First-principles data

r2SCAN+rVV10 predicts that Br₂O₂Pb₂Sr (C2/m) has a mean bond length between the Br site and its 2 nearest neighbours of 3.016 Å.